Computed values

Formula  Symmetry  Case  Method  Volume [Å³/atom]
CaO2  Immm  -2.25% biaxial strain in the (100) plane  LDA  11.7